Relaxed structures from a DFT study of these cases:
- a Si dangling bond (backed by three C) with added SH near the interface of SiO2 on the polar faces of 4H-SiC (model 3)
- a Si dangling bond (backed by three C) near the interface of SiO2 on the polar faces of 4H-SiC (model 3)

They can include metastable forms and reference structures, such as a clean host or a free molecule. Learned potentials proposed many of the starting structures, and made any amorphous part.

A periodic cell (C91H8O62SSi119, charge +1, net moment 1 μB), relaxed in HSE06:
281
Lattice="11.0972 0 0 -0.4268 11.089 0 -0.2774 0.1456 26.3739" pbc="T T T"
C 4.119 4.503 0.605
C 3.271 7.502 0.58
C 0.022 0.048 0.749
C 8.028 0.788 0.673
C 5.034 1.534 0.696
C 1.979 2.146 0.715
C 10.129 3.005 0.73
C 7.133 3.765 0.681
C 1.16 5.206 0.742
C 5.507 9.649 0.677
C 9.294 5.967 0.789
C 6.307 6.712 0.759
C 0.328 8.173 0.782
C 8.502 8.977 0.806
C 2.419 10.455 0.796
Si 3.732 2.765 1.244
Si 9.746 1.266 1.29
Si 6.741 2.034 1.315
Si 8.841 4.247 1.328
Si 5.848 4.986 1.308
Si 2.866 5.744 1.272
Si 8.021 7.203 1.348
Si 5.011 7.946 1.304
Si 4.211 10.895 1.29
Si 0.702 3.502 1.362
Si -0.114 6.448 1.373
Si 2.01 8.644 1.38
Si 10.207 9.431 1.415
Si 7.172 10.183 1.37
Si 1.57 0.532 1.65
C 9.725 1.275 3.2
C 6.724 2.023 3.197
C 3.716 2.763 3.158
C 0.746 3.493 3.229
C 8.852 4.238 3.214
C 5.854 4.982 3.191
C 2.881 5.736 3.174
C -0.099 6.46 3.246
C 8.012 7.217 3.227
C 5.004 7.944 3.194
C 2.035 8.68 3.248
C 7.161 10.163 3.237
C 4.163 10.892 3.191
C 10.171 9.426 3.281
C 1.606 0.544 3.418
Si 6.3 0.301 3.849
Si 8.432 2.512 3.842
Si 5.435 3.259 3.82
Si 2.459 4.006 3.832
Si 7.571 5.477 3.84
Si 4.582 6.219 3.833
Si 6.719 8.433 3.85
Si 3.344 1.052 3.886
Si 0.297 1.795 3.92
Si 10.557 4.74 3.865
Si 1.607 6.945 3.871
Si 9.717 7.694 3.883
Si 3.744 9.173 3.861
Si 8.87 10.652 3.878
Si 0.756 9.883 3.956
C 6.297 0.296 5.734
C 8.434 2.514 5.73
C 5.438 3.258 5.711
C 2.459 4.004 5.725
C 10.571 4.742 5.748
C 7.575 5.477 5.727
C 4.583 6.22 5.721
C 6.717 8.43 5.736
C 3.735 9.177 5.747
C 3.325 1.048 5.763
C 0.316 1.791 5.785
C 1.609 6.957 5.754
C 9.716 7.697 5.764
C 0.757 9.903 5.816
C 8.866 10.649 5.76
Si 6.719 2.025 6.348
Si 5.862 4.987 6.347
Si 1.609 0.556 6.407
Si 9.708 1.287 6.385
Si 3.739 2.777 6.368
Si 0.756 3.519 6.388
Si 8.86 4.246 6.356
Si 2.885 5.725 6.375
Si -0.098 6.469 6.389
Si 8.003 7.202 6.367
Si 5.01 7.939 6.369
Si 2.039 8.672 6.412
Si 10.139 9.416 6.415
Si 7.152 10.15 6.369
Si 4.168 10.897 6.381
C 6.717 2.023 8.222
C 3.73 2.776 8.241
C 8.87 4.253 8.229
C 5.859 4.989 8.225
C 8.011 7.207 8.242
C 5.005 7.936 8.25
C 7.153 10.144 8.248
C 1.603 0.558 8.29
C 9.713 1.285 8.251
C 0.76 3.518 8.268
C 2.879 5.728 8.257
C -0.092 6.479 8.271
C 2.032 8.677 8.292
C 10.142 9.423 8.296
C 4.159 10.895 8.254
Si 7.154 3.758 8.829
Si 10.986 0.063 8.926
Si 8.005 0.786 8.854
Si 5 1.54 8.865
Si 2.039 2.287 8.917
Si 10.144 3.009 8.871
Si 4.15 4.492 8.883
Si 1.177 5.244 8.913
Si 9.297 5.984 8.878
Si 6.305 6.716 8.861
Si 3.303 7.441 8.92
Si 0.326 8.199 8.946
Si 8.439 8.919 8.915
Si 5.441 9.66 8.877
Si 2.454 10.404 8.914
C 7.999 0.777 10.719
C 4.989 1.539 10.741
C 10.145 3.002 10.743
C 7.16 3.763 10.686
C 6.313 6.722 10.732
C 10.979 0.075 10.826
C 2.042 2.295 10.817
C 4.142 4.494 10.769
C 1.171 5.249 10.808
C 9.314 5.992 10.757
C 3.292 7.436 10.822
C 8.449 8.913 10.819
C 5.437 9.654 10.755
C 2.449 10.407 10.8
C 0.33 8.215 10.86
Si 6.718 2.029 11.267
Si 8.878 4.256 11.304
Si 5.87 4.993 11.295
Si 1.604 0.564 11.428
Si 9.662 1.304 11.414
Si 0.735 3.522 11.407
Si 8.018 7.167 11.426
Si 5.016 7.923 11.38
Si 7.147 10.147 11.37
Si 4.166 10.895 11.378
Si 3.759 2.785 11.461
Si 2.869 5.705 11.472
Si -0.093 6.484 11.466
Si 2.044 8.699 11.491
Si 10.142 9.451 11.5
C 6.713 2.011 13.071
C 8.908 4.271 13.124
C 5.855 5.001 13.106
C 5.02 7.89 13.248
C 7.131 10.126 13.239
C 1.607 0.596 13.304
C 9.607 1.323 13.332
C 0.707 3.527 13.282
C 8.026 7.126 13.348
C 4.185 10.89 13.254
C 3.796 2.79 13.432
C 2.864 5.679 13.421
C -0.071 6.499 13.393
C 2.075 8.724 13.424
C 10.145 9.487 13.45
Si 6.314 0.349 13.748
Si 0.241 1.801 13.824
Si 8.277 2.672 13.839
Si 6.731 8.368 13.819
Si 3.36 1.032 13.902
Si 5.648 3.314 13.869
Si 10.514 4.765 13.896
Si 7.534 5.28 13.868
Si 4.63 6.147 13.856
Si 2.389 3.916 14.03
Si 1.655 6.996 14.042
Si 9.712 7.717 13.994
Si 3.849 9.17 13.95
Si 8.764 10.691 13.962
Si 0.806 10.001 14.058
C 7.159 3.741 15.083
O 6.428 0.584 15.362
O 0.107 1.841 15.434
O 6.682 8.285 15.437
O 3.438 0.847 15.521
O 10.239 4.806 15.531
O 4.861 5.939 15.464
O 4.214 9.157 15.579
O 8.435 10.727 15.603
O 2.054 3.618 15.657
O 1.837 7.135 15.673
O 1.035 10.254 15.694
S 9.777 7.777 16.12
H 7.162 3.735 16.167
H 9.312 9.032 16.209
Si 7.08 11.134 16.429
Si 1.028 2.619 16.502
Si 5.538 8.76 16.47
Si 2.426 0.161 16.578
Si 10.547 4.832 17.124
Si 4.738 6.049 17.064
Si 1.889 6.713 17.232
O 6.289 9.97 17.249
O 1.729 1.431 17.322
O 7.893 1.217 17.448
O 0.008 3.364 17.504
O 0.659 5.774 17.531
O 3.22 5.864 17.515
O 5.227 7.543 17.482
O 5.552 4.87 17.791
O 2.749 10.526 17.799
O 9.374 5.392 18.089
O 1.832 7.828 18.403
Si 7.607 1.661 18.951
O 7.043 3.168 19.024
Si 5.738 4.103 19.198
O 10.53 7.619 19.432
Si 2.597 10.521 19.41
Si 9.655 6.238 19.464
O 4.476 3.178 19.618
O 6.546 0.664 19.677
Si 0.928 8.205 19.699
O 9.005 1.585 19.767
O 1.173 9.817 19.811
O 3.84 9.599 19.918
O 8.199 6.664 20
O 3.088 0.926 20.055
O 5.995 5.214 20.341
O 10.445 5.186 20.425
O 5.904 7.865 20.513
Si 3.865 2.175 20.744
Si 6.796 6.545 20.773
Si 4.792 8.921 21.03
O 1.385 7.631 21.16
Si 6.291 0.588 21.284
Si 9.063 1.668 21.369
O 5.049 1.543 21.655
O 5.585 10.152 21.746
O 2.947 3.039 21.754
O 9.432 3.156 21.824
Si 10.372 4.46 21.855
O 10.137 0.642 22.002
O 7.622 1.206 21.974
O 3.84 8.108 22.047
O 2.785 5.687 22.105
Si 2.484 7.27 22.282
O 7.145 6.374 22.353
O 0.708 4.091 22.473
Si 2.307 4.233 22.62
O 9.661 5.49 22.858
O 8.749 9.627 23.266
Si 8.264 5.985 23.434
Si 9.494 11.05 23.433
O 2.037 7.598 23.852
O -0.129 11.018 24.124
O 2.712 4.177 24.211
O 8.677 7.274 24.302
Si 8.066 8.73 24.424
O 9.042 0.813 24.481
O 7.729 4.946 24.524
O 6.461 8.627 24.539
O 5.269 4.093 24.629
O 7.178 2.441 24.672
O 3.965 9.117 24.699
O 5.961 11.114 24.68
O 4.091 6.396 24.772
Si 3.185 7.724 25.032
Si 3.917 4.812 25.104
Si 7.6 0.995 25.19
Si 6.755 3.877 25.201
Si 5.393 9.681 25.193
Si 0.767 0.392 25.572
O 1.403 1.95 25.742
O 8.552 9.413 25.802
O 1.772 10.645 25.818
H 4.768 1.663 25.972
H 9.88 3.181 26.007
H 0.824 5.34 26.019
H 6.05 6.858 26.039
H 9.043 6.131 26.074
H 0.04 8.321 26.059

A periodic cell (C91H8O62SSi119), relaxed in HSE06:
281
Lattice="11.0972 0 0 -0.4268 11.089 0 -0.2774 0.1456 26.3739" pbc="T T T"
C 4.12 4.498 0.61
C 3.275 7.488 0.588
C 8.034 0.793 0.676
C 5.029 1.53 0.705
C 10.129 3.018 0.734
C 7.133 3.768 0.685
C 1.154 5.226 0.749
C 5.509 9.65 0.682
C 0.039 0.06 0.752
C 1.957 2.187 0.751
C 9.296 5.973 0.796
C 6.312 6.714 0.765
C 0.334 8.178 0.795
C 8.513 8.985 0.817
C 2.413 10.417 0.834
Si 3.714 2.755 1.241
Si 9.773 1.27 1.279
Si 6.738 2.031 1.314
Si 0.727 3.502 1.341
Si 8.848 4.248 1.325
Si 5.847 4.986 1.307
Si 2.866 5.745 1.267
Si 5.011 7.945 1.303
Si 4.188 10.889 1.284
Si -0.105 6.461 1.371
Si 8.029 7.21 1.35
Si 2.031 8.663 1.373
Si 10.23 9.451 1.41
Si 7.177 10.187 1.369
Si 1.626 0.549 1.624
C 9.731 1.281 3.201
C 6.729 2.026 3.2
C 3.723 2.766 3.166
C 0.748 3.504 3.231
C 8.855 4.242 3.217
C 5.859 4.985 3.195
C 2.886 5.736 3.177
C 8.017 7.221 3.232
C 5.01 7.946 3.198
C 7.167 10.167 3.24
C 4.17 10.892 3.198
C -0.096 6.465 3.252
C 2.042 8.671 3.259
C 10.179 9.431 3.285
C 1.616 0.548 3.413
Si 6.303 0.302 3.845
Si 8.441 2.514 3.835
Si 5.438 3.261 3.817
Si 2.46 4.007 3.826
Si 7.577 5.48 3.836
Si 4.584 6.221 3.829
Si 6.724 8.437 3.846
Si 3.347 1.053 3.884
Si 0.313 1.799 3.905
Si 10.566 4.742 3.859
Si 1.612 6.949 3.869
Si 9.727 7.701 3.878
Si 3.744 9.174 3.859
Si 0.77 9.89 3.943
Si 8.881 10.658 3.871
C 6.304 0.299 5.736
C 8.44 2.518 5.731
C 5.445 3.262 5.715
C 2.465 4.006 5.728
C 7.58 5.481 5.73
C 4.589 6.222 5.725
C 6.724 8.433 5.738
C 3.333 1.051 5.767
C 0.324 1.794 5.782
C 10.575 4.745 5.751
C 1.614 6.956 5.759
C 9.723 7.701 5.766
C 3.743 9.179 5.752
C 0.764 9.906 5.814
C 8.872 10.653 5.76
Si 6.727 2.028 6.343
Si 5.868 4.99 6.343
Si 1.615 0.559 6.398
Si 9.716 1.291 6.377
Si 3.745 2.78 6.362
Si 0.761 3.521 6.38
Si 8.867 4.25 6.351
Si 2.89 5.726 6.37
Si -0.092 6.471 6.383
Si 8.011 7.206 6.362
Si 5.017 7.941 6.366
Si 2.044 8.674 6.404
Si 10.147 9.421 6.407
Si 7.16 10.154 6.364
Si 4.175 10.899 6.377
C 9.72 1.288 8.25
C 6.725 2.026 8.224
C 3.738 2.78 8.242
C 8.876 4.256 8.231
C 5.866 4.992 8.229
C 8.018 7.21 8.244
C 7.161 10.146 8.249
C 1.61 0.561 8.289
C 0.766 3.521 8.267
C 2.886 5.73 8.259
C -0.086 6.482 8.272
C 5.014 7.939 8.253
C 2.039 8.68 8.291
C 10.149 9.426 8.296
C 4.167 10.897 8.256
Si 7.16 3.76 8.825
Si 10.994 0.066 8.919
Si 8.012 0.789 8.851
Si 5.007 1.543 8.861
Si 2.046 2.291 8.91
Si 10.151 3.011 8.864
Si 4.157 4.496 8.88
Si 1.184 5.247 8.907
Si 9.304 5.987 8.874
Si 6.313 6.719 8.86
Si 3.31 7.444 8.914
Si 0.333 8.202 8.939
Si 8.447 8.922 8.912
Si 5.449 9.663 8.874
Si 2.462 10.407 8.907
C 8.007 0.778 10.72
C 4.997 1.542 10.742
C 10.153 3.003 10.74
C 7.166 3.764 10.687
C 6.323 6.725 10.737
C -0.11 0.077 10.825
C 2.05 2.299 10.815
C 4.149 4.497 10.771
C 1.178 5.253 10.807
C 9.322 5.994 10.758
C 3.3 7.439 10.821
C 8.459 8.914 10.824
C 5.446 9.657 10.756
C 2.458 10.411 10.798
C 0.338 8.218 10.858
Si 6.726 2.03 11.264
Si 8.885 4.257 11.297
Si 5.878 4.995 11.293
Si 1.612 0.569 11.419
Si 9.671 1.305 11.409
Si 0.743 3.525 11.4
Si 8.028 7.168 11.429
Si 5.024 7.926 11.376
Si 7.157 10.148 11.372
Si 4.174 10.899 11.374
Si 3.766 2.788 11.457
Si 2.876 5.71 11.468
Si -0.085 6.488 11.462
Si 2.053 8.702 11.482
Si 10.153 9.452 11.496
C 6.72 2.01 13.071
C 8.913 4.271 13.117
C 5.861 5.002 13.106
C 5.026 7.893 13.246
C 7.141 10.126 13.245
C 1.616 0.604 13.299
C 9.616 1.323 13.327
C 0.714 3.532 13.278
C 4.192 10.893 13.253
C 3.803 2.794 13.434
C 2.869 5.685 13.425
C -0.066 6.506 13.392
C 8.035 7.125 13.361
C 2.083 8.729 13.418
C 10.161 9.49 13.45
Si 6.322 0.349 13.752
Si 0.246 1.807 13.818
Si 8.287 2.67 13.835
Si 6.735 8.369 13.823
Si 3.368 1.036 13.897
Si 5.656 3.314 13.868
Si 10.517 4.767 13.888
Si 7.541 5.275 13.863
Si 4.638 6.15 13.854
Si 3.856 9.174 13.946
Si 2.394 3.92 14.028
Si 1.656 7.002 14.036
Si 9.717 7.727 14.001
Si 0.819 10.012 14.036
Si 8.774 10.692 13.976
C 7.168 3.74 15.081
O 6.421 0.579 15.366
O 0.113 1.847 15.429
O 6.661 8.263 15.438
O 3.429 0.842 15.518
O 10.23 4.778 15.518
O 4.864 5.942 15.463
O 4.208 9.16 15.579
O 8.441 10.768 15.601
O 2.057 3.626 15.656
O 1.799 7.17 15.674
O 1.023 10.249 15.69
S 9.594 7.852 16.133
H 7.173 3.731 16.165
H 10.591 8.746 16.24
Si 7.088 11.137 16.428
Si 1.024 2.633 16.499
Si 5.532 8.764 16.472
Si 2.416 0.166 16.576
Si 10.536 4.851 17.107
Si 4.733 6.054 17.061
Si 1.879 6.722 17.227
O 6.291 9.97 17.243
O 1.721 1.438 17.317
O 7.88 1.223 17.453
O 0.008 3.385 17.499
O 0.646 5.791 17.522
O 3.208 5.868 17.494
O 5.213 7.548 17.486
O 5.54 4.874 17.793
O 2.73 10.525 17.797
O 9.361 5.406 18.074
O 1.823 7.834 18.401
Si 7.598 1.665 18.957
O 7.039 3.176 19.025
Si 5.732 4.107 19.201
O 10.528 7.618 19.429
Si 2.592 10.522 19.411
Si 9.649 6.237 19.46
O 4.471 3.179 19.617
O 6.53 0.674 19.678
Si 0.925 8.202 19.71
O 8.996 1.584 19.771
O 1.169 9.816 19.814
O 3.838 9.603 19.91
O 3.08 0.93 20.046
O 8.193 6.663 19.997
O 5.986 5.222 20.339
O 10.439 5.177 20.408
O 5.904 7.871 20.507
Si 3.853 2.179 20.745
Si 6.792 6.55 20.779
Si 4.789 8.925 21.029
O 1.383 7.627 21.163
Si 6.281 0.596 21.287
Si 9.058 1.667 21.377
O 5.033 1.544 21.656
O 2.93 3.044 21.743
O 5.58 10.158 21.739
O 9.432 3.158 21.819
Si 10.367 4.465 21.849
O 10.124 0.635 22.001
O 7.606 1.224 21.969
O 3.835 8.109 22.035
O 2.785 5.688 22.097
Si 2.484 7.269 22.294
O 7.137 6.378 22.355
O 0.704 4.106 22.466
Si 2.304 4.238 22.626
O 9.65 5.506 22.831
O 8.769 9.627 23.275
Si 8.259 5.988 23.438
Si 9.509 11.056 23.451
O 2.039 7.599 23.854
O -0.12 11.048 24.122
O 2.719 4.177 24.206
O 8.674 7.274 24.301
Si 8.076 8.737 24.432
O 9.025 0.819 24.468
O 7.737 4.933 24.513
O 6.471 8.633 24.534
O 5.273 4.109 24.626
O 7.161 2.438 24.674
O 3.979 9.103 24.691
O 5.957 11.112 24.682
O 4.082 6.395 24.766
Si 3.917 4.814 25.115
Si 3.182 7.727 25.051
Si 7.595 0.996 25.198
Si 6.754 3.877 25.209
Si 5.396 9.678 25.202
Si 0.826 0.405 25.573
O 1.367 1.974 25.726
O 8.557 9.416 25.808
O 1.747 10.563 25.801
H 4.759 1.659 25.981
H 9.886 3.188 26.011
H 0.821 5.364 26.025
H 6.054 6.86 26.044
H 9.05 6.137 26.082
H 0.054 8.335 26.072

A periodic cell (C91H8O62SSi119, charge -2), relaxed in HSE06:
281
Lattice="11.0972 0 0 -0.4268 11.089 0 -0.2774 0.1456 26.3739" pbc="T T T"
C 4.114 4.503 0.607
C 3.27 7.493 0.58
C 0.033 0.062 0.749
C 8.028 0.797 0.673
C 5.021 1.535 0.703
C 1.952 2.194 0.742
C 10.124 3.021 0.731
C 7.123 3.772 0.688
C 1.151 5.23 0.745
C 5.505 9.65 0.677
C 9.291 5.977 0.794
C 6.308 6.719 0.761
C 0.328 8.183 0.794
C 8.508 8.99 0.818
C 2.407 10.423 0.831
Si 3.704 2.761 1.237
Si 9.768 1.274 1.285
Si 6.731 2.029 1.323
Si 0.723 3.507 1.345
Si 8.844 4.25 1.331
Si 5.836 4.997 1.313
Si 2.863 5.75 1.273
Si 5.005 7.946 1.308
Si 4.186 10.891 1.291
Si -0.107 6.463 1.375
Si 8.023 7.214 1.35
Si 2.029 8.667 1.375
Si 10.224 9.457 1.415
Si 7.169 10.193 1.376
Si 1.619 0.558 1.624
C 9.728 1.284 3.202
C 6.727 2.028 3.2
C 3.72 2.769 3.158
C 0.746 3.506 3.231
C 8.854 4.245 3.215
C 5.855 4.986 3.194
C 2.882 5.738 3.179
C 8.015 7.222 3.229
C 5.009 7.948 3.2
C 7.167 10.168 3.243
C 4.167 10.895 3.195
C -0.099 6.467 3.25
C 2.042 8.671 3.255
C 10.177 9.435 3.282
C 1.615 0.552 3.409
Si 6.299 0.306 3.841
Si 8.437 2.518 3.835
Si 5.439 3.258 3.821
Si 2.459 4.008 3.825
Si 7.576 5.477 3.838
Si 4.583 6.222 3.827
Si 6.723 8.438 3.849
Si 3.352 1.054 3.885
Si 0.311 1.801 3.903
Si 10.565 4.743 3.857
Si 1.61 6.951 3.868
Si 9.727 7.702 3.88
Si 3.744 9.178 3.857
Si 0.775 9.891 3.942
Si 8.879 10.66 3.871
C 6.31 0.297 5.734
C 8.447 2.515 5.73
C 5.451 3.259 5.715
C 2.473 4.002 5.726
C 10.581 4.742 5.749
C 7.587 5.48 5.729
C 4.596 6.218 5.723
C 6.732 8.429 5.738
C 3.75 9.174 5.75
C 3.34 1.048 5.765
C 0.331 1.791 5.781
C 1.621 6.953 5.758
C 9.728 7.698 5.765
C 0.772 9.904 5.808
C 8.879 10.651 5.759
Si 6.731 2.027 6.346
Si 5.876 4.986 6.346
Si 1.624 0.555 6.397
Si 9.722 1.289 6.379
Si 3.752 2.777 6.367
Si 0.768 3.518 6.38
Si 8.87 4.248 6.354
Si 2.897 5.722 6.371
Si -0.087 6.469 6.386
Si 8.017 7.203 6.367
Si 5.024 7.938 6.367
Si 2.05 8.673 6.404
Si 10.155 9.417 6.404
Si 7.164 10.152 6.364
Si 4.18 10.897 6.378
C 6.727 2.027 8.225
C 3.741 2.78 8.247
C 8.878 4.255 8.232
C 5.87 4.992 8.23
C 8.021 7.21 8.249
C 7.163 10.147 8.245
C 1.614 0.559 8.286
C 9.723 1.289 8.251
C 0.769 3.521 8.265
C 2.89 5.728 8.26
C -0.084 6.481 8.273
C 5.017 7.938 8.253
C 2.043 8.677 8.29
C 10.156 9.426 8.289
C 4.17 10.897 8.256
Si 7.163 3.762 8.832
Si 10.997 0.066 8.92
Si 8.014 0.789 8.853
Si 5.011 1.543 8.866
Si 2.045 2.289 8.912
Si 10.153 3.014 8.871
Si 4.163 4.497 8.89
Si 1.187 5.247 8.91
Si 9.306 5.986 8.881
Si 6.315 6.717 8.869
Si 3.313 7.443 8.918
Si 0.337 8.201 8.938
Si 8.453 8.929 8.91
Si 5.452 9.663 8.875
Si 2.465 10.406 8.905
C 8.007 0.783 10.718
C 4.999 1.544 10.746
C 10.152 3.01 10.745
C 7.167 3.769 10.691
C 6.321 6.723 10.745
C -0.106 0.077 10.82
C 2.049 2.299 10.809
C 4.155 4.501 10.782
C 1.181 5.253 10.807
C 9.32 5.996 10.764
C 3.301 7.442 10.821
C 8.463 8.925 10.806
C 5.448 9.658 10.754
C 2.459 10.412 10.797
C 0.339 8.219 10.856
Si 6.729 2.036 11.274
Si 8.881 4.259 11.322
Si 5.886 4.995 11.324
Si 1.612 0.571 11.417
Si 9.675 1.305 11.411
Si 0.743 3.524 11.403
Si 8.027 7.183 11.428
Si 5.028 7.925 11.381
Si 7.162 10.152 11.369
Si 4.178 10.9 11.375
Si 3.763 2.79 11.461
Si 2.881 5.709 11.473
Si -0.088 6.486 11.463
Si 2.054 8.7 11.48
Si 10.15 9.455 11.491
C 6.726 2.013 13.074
C 8.912 4.265 13.138
C 5.874 4.994 13.134
C 5.027 7.895 13.249
C 7.145 10.128 13.239
C 1.62 0.596 13.298
C 9.624 1.315 13.319
C 0.72 3.528 13.28
C 8.038 7.141 13.334
C 4.192 10.89 13.254
C 3.8 2.789 13.424
C 2.868 5.682 13.427
C -0.067 6.505 13.391
C 2.086 8.723 13.42
C 10.164 9.483 13.453
Si 6.326 0.35 13.739
Si 0.248 1.802 13.805
Si 4.642 6.148 13.844
Si 6.745 8.371 13.799
Si 3.371 1.036 13.888
Si 8.283 2.665 13.87
Si 5.667 3.304 13.912
Si 10.52 4.763 13.879
Si 7.554 5.277 13.943
Si 3.86 9.171 13.944
Si 2.399 3.914 14.017
Si 1.653 6.993 14.031
Si 9.709 7.718 13.987
Si 0.819 10.005 14.028
Si 8.779 10.69 13.961
C 7.171 3.691 15.115
O 6.412 0.542 15.364
O 0.127 1.833 15.424
O 6.669 8.282 15.422
O 3.429 0.845 15.516
O 10.29 4.776 15.525
O 4.836 5.958 15.466
O 4.204 9.154 15.587
O 8.452 10.756 15.597
O 2.07 3.618 15.659
O 1.794 7.149 15.679
O 1.024 10.242 15.69
S 9.609 7.82 16.134
H 7.179 3.705 16.197
H 10.492 8.827 16.235
Si 7.094 11.122 16.411
Si 1.034 2.625 16.487
Si 5.544 8.764 16.458
Si 2.416 0.163 16.562
Si 10.563 4.842 17.108
Si 4.738 6.064 17.056
Si 1.882 6.721 17.23
O 1.723 1.429 17.32
O 6.303 9.963 17.25
O 7.879 1.208 17.449
O 0.024 3.372 17.506
O 3.221 5.891 17.529
O 5.237 7.551 17.486
O 0.668 5.775 17.572
O 5.54 4.878 17.793
O 2.731 10.526 17.793
O 9.379 5.391 18.076
O 1.817 7.848 18.396
Si 7.593 1.656 18.943
O 7.036 3.168 19.024
Si 5.733 4.107 19.191
Si 9.654 6.237 19.448
O 10.525 7.624 19.436
Si 2.588 10.525 19.401
O 4.471 3.181 19.618
O 6.52 0.673 19.675
Si 0.925 8.208 19.704
O 8.987 1.572 19.767
O 1.165 9.823 19.815
O 3.831 9.604 19.911
O 3.078 0.931 20.045
O 8.193 6.661 19.978
O 5.99 5.218 20.336
O 10.436 5.19 20.421
O 5.907 7.871 20.5
Si 3.85 2.18 20.741
Si 6.796 6.548 20.766
Si 4.788 8.922 21.021
O 1.386 7.637 21.16
Si 6.274 0.596 21.283
Si 9.051 1.663 21.372
O 5.026 1.542 21.656
O 2.926 3.046 21.738
O 5.578 10.155 21.732
O 9.427 3.156 21.803
Si 10.361 4.463 21.853
O 10.115 0.634 22
O 7.598 1.227 21.963
O 3.841 8.098 22.024
O 2.77 5.688 22.087
O 7.146 6.379 22.339
Si 2.483 7.271 22.294
O 0.699 4.097 22.462
Si 2.299 4.238 22.628
O 9.643 5.489 22.849
O 8.761 9.63 23.271
Si 8.25 5.988 23.442
Si 9.499 11.059 23.457
O 2.037 7.606 23.847
O -0.13 11.053 24.122
O 2.713 4.18 24.201
O 8.671 7.281 24.287
Si 8.066 8.742 24.434
O 9.009 0.828 24.456
O 7.708 4.941 24.509
O 6.461 8.636 24.521
O 5.26 4.103 24.618
O 7.155 2.444 24.67
O 3.977 9.104 24.677
O 5.952 11.114 24.673
O 4.07 6.393 24.75
Si 3.911 4.815 25.123
Si 3.18 7.73 25.057
Si 7.584 1.001 25.205
Si 6.738 3.877 25.22
Si 5.389 9.68 25.207
Si 0.818 0.408 25.58
O 1.351 1.98 25.713
O 8.543 9.425 25.803
O 1.742 10.57 25.793
H 4.752 1.662 25.979
H 9.882 3.19 26.008
H 0.817 5.37 26.022
H 6.052 6.864 26.041
H 9.048 6.138 26.08
H 0.047 8.342 26.072
